Computed values

| formula | symmetry | functional | result |
|---|---|---|---|
| Mg2NiAu4 | I4/mmm | r²SCAN | permittivity at 633 nm (ε1) -11; permittivity at 633 nm (ε2) 27 |
| RhS2Br12 | R-3m | r2SCAN+rVV10 | states at the Fermi level per eV per atom of its element (Rh 4d) 2.94; states at the Fermi level per eV per atom of its element (S 3p) 0.25; states at the Fermi level per eV per atom of its element (Br 4p) 0.42 |